PET-OMat-S (machine-learned potential) predicts that Nb2FeNiS2 (No. 6) (remark: doubtful: it relaxed to a cell whose proportions differ from the given one's by over 8%) has a formation enthalpy of -0.39 eV atom⁻¹.
MACE-MPA-0 (machine-learned potential) predicts that K2CuNbO4 (No. 187) has a formation enthalpy of -1.66 eV atom⁻¹.
MACE-MPA-0 (machine-learned potential) predicts that Ni6CSn2 (No. 189) has a formation enthalpy of 0.05 eV atom⁻¹.
SCAN gives BaBiSe2Br (No. 107) (remark: doubtful: it includes the strain energy of another functional's geometry) a formation enthalpy of -1.14 eV atom⁻¹.
DFT (PBE) gives Mn6PtNi (No. 123) (remark: doubtful: it includes the strain energy of another functional's geometry) a formation enthalpy of 0.01 eV atom⁻¹.
PET-OMat-S (machine-learned potential) gives Co3Fe (Pm-3m) a formation enthalpy of 0.01 eV atom⁻¹.
LAK predicts that CaIn2SbP (No. 186) (remark: doubtful: it includes the strain energy of another functional's geometry) has a formation enthalpy of -0.61 eV atom⁻¹.
PET-OMAD-S+D3(BJ) (machine-learned potential) predicts that ordered InSe0.25S0.75 (No. 6) has a formation enthalpy of -0.59 eV atom⁻¹.
DFT (PBEsol) predicts that HfZrSi3Ge (No. 8) has a formation enthalpy of -0.68 eV atom⁻¹.
revPBE+D3 predicts that In2GaAs3 (No. 119) has a formation enthalpy of -0.30 eV atom⁻¹.
PBE+D3(BJ) predicts that WMo2ReSe8 (No. 187) has a formation enthalpy of -0.51 eV atom⁻¹.
AM05 gives ordered Nb0.8Ta0.2N (No. 166) (remark: doubtful: it includes the strain energy of another functional's geometry) a formation enthalpy of -1.26 eV atom⁻¹.
DFT-LDA predicts that Cd3Se2S (No. 44) has a formation enthalpy of -0.58 eV atom⁻¹.
DFT (PBEsol) gives BaSrNb4O12 (No. 10) a formation enthalpy of -2.93 eV atom⁻¹.
DFT (PBE) gives Na2H2OS (Pm) (remark: doubtful: it includes the strain energy of another functional's geometry) a formation enthalpy of -1.03 eV atom⁻¹.
DFT-LDA gives LiAu3 (I4/mmm) (remark: doubtful: it includes the strain energy of another functional's geometry) a formation enthalpy of -0.35 eV atom⁻¹.
As measured, ZnS (phase not stated) has a formation enthalpy of -205.98 kJ/mol (298.15 K). PBEsol+SOC predicts that 4H-ZnS (P63mc) (remark: doubtful: it includes the strain energy of another functional's geometry) has a formation enthalpy of -0.81 eV atom⁻¹.
DFT-LDA predicts that Sn6C5 (No. 12) (remark: doubtful: it includes the strain energy of another functional's geometry) has a formation enthalpy of 1.17 eV atom⁻¹.
DFT (PBE) gives HfNbO4 (No. 11) a formation enthalpy of -2.96 eV atom⁻¹.
DFT (PBEsol) gives Mn3Co3Ni2N2 (No. 47) a formation enthalpy of -0.14 eV atom⁻¹.
SCAN predicts that PbZrO2Se (No. 123) has a formation enthalpy of -2.05 eV atom⁻¹.
MACE-MPA-0 (machine-learned potential) predicts that Cd4SSeTe2 (No. 156) has a formation enthalpy of -0.53 eV atom⁻¹.
PBE+D3(BJ) gives CdZnNCl (No. 156) a formation enthalpy of -0.11 eV atom⁻¹.
DFT (PBE) gives ordered In0.5Ga1.5O3 (No. 8) a formation enthalpy of -1.68 eV atom⁻¹.
optB88-vdW predicts that LuLiH2F2 (No. 160) has a formation enthalpy of -2.15 eV atom⁻¹.
PET-OMat-S (machine-learned potential) predicts that In2B2P3As (No. 6) has a formation enthalpy of 0.22 eV atom⁻¹.
PBE+D3(BJ) predicts that MoReS4 (P-6m2) has a formation enthalpy of -0.69 eV atom⁻¹.
When CoAl (Pm-3m) is measured, the formation enthalpy is -26.4 kcal/mol (CsCl type). r²SCAN+rVV10 predicts that CsCl-type CoAl has a formation enthalpy of -0.57 eV atom⁻¹.
DFT (PBE) predicts that MnFeNi6 (No. 123) has a formation enthalpy of -0.11 eV atom⁻¹.
optB88-vdW predicts that Cu6AlGe (Pmm2) has a formation enthalpy of -0.08 eV atom⁻¹.
PBEsol+D3(BJ) predicts that a two-dimensional (2D) nanosheet of As2O3 (remark: doubtful: it includes the strain energy of another functional's geometry) has a formation enthalpy of -1.06 eV atom⁻¹.
revPBE predicts that HfS (No. 186) has a formation enthalpy of -0.93 eV atom⁻¹.